We ran RPBE on r²SCAN geometries on Os substituting for Ru at the (111) coherent twin boundary in Ru (Fm$\bar{3}$m) (remark: not checked against measurements) and found that its E$_{seg}$ at the site nearest the fault plane, negative for binding is -0.023 eV.
When the reaction HCl* → Cl* + H* on Al/Rh-terminated RhAl(110) is calculated with harmonic transition-state theory on rev-vdW-DF2 (remark: this method missed its lab check on barriers), the log10 of the forward rate constant in s⁻¹ at 200 °C is 12.1, the log10 of the forward rate constant in s⁻¹ at 300 °C is 12.1, the log10 of the forward rate constant in s⁻¹ at 400 °C is 12.1, the log10(k$_{rev}$/s⁻¹) at 300 °C, per site at unit coverages is 0.3 and the log10 of the probability of reaction per surface impingement from the gas at 300 °C is -0.1.
We ran r²SCAN + one-dimensional multiphonon theory with HSE06 coupling on a vacancy on the O sublattice paired with Sn at the Hf position in baddeleyite-type HfO$_2$ (3-fold Hf-coordinated O site, mean distance 2.08 Å, total magnetic moment 0 μB for q = +2 and 1 μB for q = +1, metastable configuration for q = +2) (remark: one charge is never the lowest (negative U); the host also self-traps holes; such values missed their lab check badly, and real capture can be far faster) and found that its direct non-radiative multiphonon capture cross-section for holes at 300 K, defect initially in charge state +1 is 3.3e-21 cm².
We ran HSE06 (partly with r²SCAN force constants) + T-matrix and Boltzmann transport on Ta at the In position in ZnInGaO$_4$ (R3m) (ordered approximant, +2 charged defect, excl. free-carrier scattering, directional avg.) (remark: the same calculation in r2SCAN missed its lab check on dopants that give free carriers; the defect's scattering is probably a little low; the real, disordered material conducts heat much less well) and found that its κ$_L$ at 300 K with 1 × 10¹⁷ defects/cm³ is 25.4 W m⁻¹ K⁻¹, its κ$_{lat}$(300 K) at a defect concentration of 1×10¹⁸ cm⁻³ is 25.3 W m⁻¹ K⁻¹, its phonon thermal conductivity at 300 K and a defect density of 1 × 10¹⁹ cm⁻³ is 24.4 W m⁻¹ K⁻¹, its phonon thermal conductivity at 300 K and a defect density of 1 × 10²⁰ cm⁻³ is 20.2 W m⁻¹ K⁻¹ and its lattice thermal conductivity at 300 K for a defect concentration of 1 × 10²¹ cm⁻³ is 12.2 W m⁻¹ K⁻¹.
When the initial uptake of dichlorobis(cyclopentadienyl)hafnium after the inhibitor aniline (100 Pa; a full layer wherever it stays) on clean (110) surface of tungsten in comparison with amorphous SiO$_2$ bearing 4.1 OH per square nanometer (precursor pressure of 10 Pa) is calculated with transition-state theory on rev-vdW-DF2//r²SCAN+rVV10 (no better than guessing on published processes) (remark: this method missed its lab check on sticking probabilities; first steps on ideal surfaces, not a film's selectivity; one patch of a glass that a learned potential made; the reference surface relaxed to a lower form; the slab has a lower form; this approach missed its lab check on selectivity; uptake on SiO2 may be too low; uptake on W(110) may be too high), the log10 of the ratio of the uptake rate on W(110) to that on SiO$_2$ at 150 °C is 2.6, the log10 of the ratio of the uptake rate on W(110) to that on SiO$_2$ at 250 °C is 2.4 and the log10 of the ratio of the uptake rate on W(110) to that on SiO$_2$ at 350 °C is 2.2.
When F on O's site in amorphous Ga2O3 (at an O site originally bonded to Ga at 1.86 Å, Ga at 1.86 Å, Ga at 1.91 Å) is calculated with DFT-HSE06 (remark: a learned potential made the glass; not checked against measurements; one site in one model), the reaction energy for filling the oxygen vacancy with ½F$_2$ (charge state 0 → +1, Fermi level at the CBM, negative if favorable) is -3.39 eV and the reaction energy for filling the oxygen vacancy with ½F$_2$ (charge state +2 → +1, Fermi level at the CBM, negative if favorable) is -6.23 eV.
We ran HSE06 on r²SCAN geometries on an O atom (bonded to 2 In, 1 Ga and 1 Zn; 2.84 Å from the defect) at an O vacancy holding one H (charge +1; as H on metal; the missing O was bonded to 3 Ga; nearest metals Ga at 1.7 Å, Ga at 2.7 Å, Zn at 3.2 Å, Ga at 3.3 Å and Zn at 3.5 Å) in amorphous In-Ga-Zn oxide (In:Ga:Zn = 1:2:1) (remark: such values missed their lab check; a learned potential made the glass; the sign means little, as η is near 1) and found that its nuclear quadrupole coupling constant C_Q of ¹⁷O is 2.67 MHz.
We ran ωB97M(2)//PBE0-D3(BJ) on the gas-phase reaction GeCl3(NSi2H6) → GeCl3 + NSi2H6 (NSi2H6: disilylamido) (remark: not checked against measurements) and found that its ΔH$_{diss}$(298 K) of the bond is 389.7 kJ/mol.
We ran r²SCAN+rVV10 on an O atom (bonded to C, and to 2 Mo of the surface; O-C 1.29 Å, O-surface Mo 2.20 to 2.21 Å) of intact adsorbed Mo(CO)6 on Mo(110) slab with a p(2×1) array of O adatoms in threefold-coordinated hollows (½ monolayer) (θ = 0.89 nm⁻²) (remark: at best metastable, as a reacted form is lower) and found that its perpendicular height above the outermost heavy atom of the adsorbate-free substrate is 0.7 Å.
We ran harmonic transition-state theory on rev-vdW-DF2 on the step Si$_3$H$_8$* + F* → SiH$_3$SiH$_2$SiH$_2$* + HF* on NbSi$_2$(10$\bar{1}$2) with Si termination (remark: this method missed its lab check on barriers; a lower path, on which other bonds change too, may exist; only an estimate, as no saddle converged) and found that its log10 k$_{fwd}$ (s⁻¹ per site, unit coverages) at 200 °C is -4.0, its log10 k$_{fwd}$ (s⁻¹ per site, unit coverages) at 300 °C is -0.9, its log10 k$_{fwd}$ (s⁻¹ per site, unit coverages) at 400 °C is 1.2 and its log10(k$_{rev}$/s⁻¹) at 300 °C, per site at unit coverages is 4.5.
We ran r²SCAN on HSE06 geometries on Sn at the Si position paired with C at the O position in alpha-quartz SiO$_2$ (P3$_2$21) (charge +1, spin 1/2, about C1 symmetry, nucleus: Si with 4 O at 1.60 to 1.68 Å, 2.87 Å from the atom with the most spin) (remark: this charge is never the stable one; the isotropic part lacks core polarization) and found that its isotropic hyperfine interaction with the ²⁹Si nucleus is -19.2 MHz and its axial spin-dipolar term b of the ²⁹Si A-tensor (A∥ = a$_{iso}$ + 2b) is -2.25 MHz.
We ran B3LYP-D4/C-PCM with no outer waters on aqueous [In(NH2OH)(H2O)5]³⁺ (octahedral, singlet, ligand bound by 1 O on N, protonated at amine N; ligand, in any protonation state: hydroxylamine) and found that its highest normal-mode frequency (harmonic) is 3793 cm-1.
When an ordered monolayer of the aminosilane C12H29NSi (O-H* + R-SiMe2(NMe2) → O-SiMe2R* + HNMe2, R = octyl) on β-Si3N4(0001) with 6.0 OH and 6.0 NH per nm² (2 molecules per nm², 1 per cell) is calculated with BEEF-vdW on rev-vdW-DF2 geometries (remark: this kind of calculation missed its lab check; such changes were mostly too negative), the work function shift relative to the uncoated surface, from the vacuum potential step in the absence of band bending is -1.08 eV.
We ran RPBE//r²SCAN+rVV10 on the reaction O(surface) + 2 HF(g) → 2 F(surface) + H2O(g) on rearranged form of fluorinated rutile TiO2(110), with terminal F and bridging F, after replacing 0.9 O per nm² by 2 F each (surface area of 1.15 nm² per cell) (remark: not checked against measurements; sensitive to the slab's thickness) and found that its mean ΔE$_{rxn}$ from zero up to this coverage is -0.72 eV.
We ran RPBE on the bcc Mo(110) / Lu-terminated CrB-type LuSi(010) junction (layers listed bottom to top, 9:4 commensurate supercell, up to 1.5% strain, close-packed directions misaligned by 19° between successive crystals) (remark: the same calculation in r2SCAN missed its lab check; an idealized interface) and found that its work of adhesion of LuSi on Mo is 2.13 J/m2.
We ran rev-vdW-DF2//r²SCAN+rVV10 on the reaction SiF4(g) → SiF3* + F* (dissociative adsorption) at two neighbouring rebonded atoms at a step's foot (bare Si and bare Si) on otherwise hydrogen-terminated Si(001) 2x1 surface with rebonded SB-type steps (A = 4.73 nm² per surface cell) (remark: r2SCAN+rVV10 missed its lab check on barriers) and found that its activation barrier relative to the adsorbed state is 0.04 eV, its apparent barrier referenced to separated reactants is -0.05 eV, its reverse activation energy is 2.11 eV and its ΔE‡_overall, largest rise from any state to a subsequent one is 0.04 eV.
When the reaction [VO$_2$(H$_2$O)$_4$]⁺ + C$_6$H$_8$O$_7$ ⇌ [VO(C$_6$H$_7$O$_7$)(OH)(H$_2$O)]⁺ + 3 H$_2$O in water (ligand, in any protonation state: citrate) is calculated with PBE0-D3(BJ)/SMD//B3LYP-D4 with no outer waters (remark: not checked against measurements, and ωB97M-V/SMD's mean absolute error on binding constants is 8.1 log units), the logarithm of the equilibrium constant (log_10 K) at 25 °C is 5.0.
When the loss of one H atom from adsorbed SiH$_2$I to the Co/Si-terminated CoSi(100) surface, leaving SiHI* and H* is calculated with harmonic transition-state theory on r²SCAN+rVV10//rev-vdW-DF2 (remark: the same calculation in rev-vdW-DF2 missed its lab check on barriers; the slab's lower magnetic state isn't used), the log10 of the forward rate constant in s⁻¹ at 200 °C is 10.6, the log10 of the forward rate constant in s⁻¹ at 300 °C is 11.1 and the log10 of the forward rate constant in s⁻¹ at 400 °C is 11.4.
We ran binary-encounter-Bethe (BEB) theory on Hartree-Fock orbitals with an ωB97M-V threshold on gaseous Hf(NH2)3(NMe2) (name: triamido(dimethylamido)hafnium) (remark: not checked against measurements; Hartree-Fock's electronic state may differ from DFT's) and found that its total electron impact ionisation cross-section at 70 eV is 19.9 Å², its total electron impact ionisation cross-section at 100 eV is 19.5 Å², its total electron impact ionisation cross-section at 200 eV is 15.6 Å², its total electron impact ionisation cross-section at 500 eV is 9.26 Å² and its total electron impact ionisation cross-section at 1000 eV is 5.63 Å².
We ran harmonic transition-state theory on r²SCAN+rVV10//rev-vdW-DF2 on the CCN* → CN* + C* step on silicon-terminated C54-TiSi$_2$(111) (remark: the same calculation in rev-vdW-DF2 missed its lab check on barriers; the surface itself rearranges) and found that its log10 of the forward rate constant in s⁻¹ at 200 °C is 3.0, its log10 of the forward rate constant in s⁻¹ at 300 °C is 4.8, its log10 of the forward rate constant in s⁻¹ at 400 °C is 6.1 and its log10(k$_{rev}$/s⁻¹) at 300 °C, per site at unit coverages is 9.5.
We ran r²SCAN on HSE06 geometries on interstitial H paired with Si at the Al position in corundum (Al$_2$O$_3$) (charge -1, spin 1/2, about C3 symmetry, nucleus: Al with 6 O at 1.88 to 1.96 Å, 3.1 Å from the atom with the most spin) and found that its aluminum-27 nuclear quadrupole coupling eQV_zz/h is 1.98 MHz and its atomic spin population (Voronoi partitioning) is -0.001 electrons.
When AlF adsorbed on Rh(111) is calculated with detailed balance with unit sticking on rev-vdW-DF2 (remark: this method missed its lab check on binding energies), the log10(k$_d$/s⁻¹) for desorption at 200 °C is -17.2, the log10(k$_d$/s⁻¹) for desorption at 300 °C is -11.5 and the log10(k$_d$/s⁻¹) for desorption at 400 °C is -7.5.
We ran r²SCAN with semicore states on an O atom (bonded to 3 In at 2.06 to 2.17 Å) in amorphous multicomponent oxide with In, Ga and Zn cations in a mole ratio of 4:1:1 (defect-free, melt-quenched sample 2) (remark: such values missed their lab check; a learned potential made the glass) and found that its nuclear quadrupole coupling constant C_Q of ¹⁷O is 4.82 MHz.
We ran r²SCAN-D4//ωB97X-D3(BJ) on the reactant complex of the gas-phase silylation Ti(N(CH3)2)4 + SiH4 → Ti(N(CH3)2)3(SiH3) + HN(CH3)2 (singlet spin state) (remark: not checked against measurements) and found that its 298 K enthalpy referenced to the isolated reactants is -7.3 kJ/mol.